DFT results

hydroxylated monoclinic HfO2(-111), with 2.3 terminal OH and 2.3 bridging OH per nm², surface O atom (bonded to 2 Hf, and to Si of the adsorbate; 0.5 Å below the adsorbate-free surface's top heavy atom) beside reacted Si2Cl6 (split into Cl5Si2 (on Hf and O) and Cl (on Hf)), coverage 0.76 per nm²
functional: r2SCAN ΔSCF on r2SCAN+rVV10 geometries
remark: its lab check passed, but had no case like this; other products may be lower
O 1s binding energy (referenced to the vacuum level of the adsorbate-free surface, calibrated to one measured line): 536.28 eV
O 1s CLS relative to the substrate component: 1.07 eV
initial-state contribution to the O 1s core-level shift relative to the substrate peak: 0.58 eV
final-state relaxation term in BE(O 1s) − BE(substrate O 1s): 0.49 eV

hydroxylated α-Al2O3(0001), with 15.3 bridging OH per nm², surface O atom (bonded to 2 Al, and to Al of the adsorbate; accepting an H bond from O; level with the adsorbate-free surface's top heavy atom) beside the adsorbed product of the step O-AlMe2* + O3 → O-AlMe(OOOMe)* (earlier: AlMe3 monomer binds at O-H and loses Me as CH4), coverage 0.73 per nm²
functional: r2SCAN ΔSCF on r2SCAN+rVV10 geometries
remark: its lab check passed, but had no case like this; the product may have lower forms
O 1s binding energy (referenced to the vacuum level of the adsorbate-free surface, calibrated to one measured line): 533.93 eV
O 1s CLS relative to the substrate component: -0.31 eV
initial-state contribution to the O 1s core-level shift relative to the substrate peak: -0.65 eV
final-state relaxation term in BE(O 1s) − BE(substrate O 1s): 0.34 eV

α-cristobalite SiO2(101) with 4.9 single silanols per nm², O atom (in C2H6AlO3; bonded to O and C; accepting an H bond from O) of the adsorbed product of the step O-AlMe2* + O3 → O-AlMe(CH2-OOOH)* (earlier: AlMe3 monomer binds at O-H and loses Me as CH4), coverage 0.61 per nm²
functional: PBEsol ΔSCF on r2SCAN+rVV10 geometries
remark: its lab check passed, but had no case like this; the product may have lower forms
O 1s binding energy (referenced to the vacuum level of the adsorbate-free surface, calibrated to one measured line): 539.23 eV
O 1s CLS relative to the substrate component: 1.29 eV

pristine (-111) facet of m-ZrO2, surface O atom (bonded to 3 Zr, and to Hf of the adsorbate; 0.4 Å below the adsorbate-free surface's top heavy atom) beside intact adsorbed HfCl4, surface concentration Γ = 0.75 nm⁻²
functional: HSE06 ΔSCF on r2SCAN+rVV10 geometries
remark: its lab check passed, but had no case like this; partly dissociated, with a bond stretched by over 18%
O 1s binding energy (referenced to the vacuum level of the adsorbate-free surface, calibrated to one measured line): 535.43 eV
O 1s CLS relative to the substrate component: 0.25 eV